First-principles data

Within GGA-PBE, ordered In0.25Ga0.25Al0.5As0.5Sb0.5 (space group Fmm2, No. 42) is found to have a ΔE<sub>mix</sub> vs. Pmm2 GaAlAsSb and Pmm2 InAlAsSb of -0.431 meV/atom.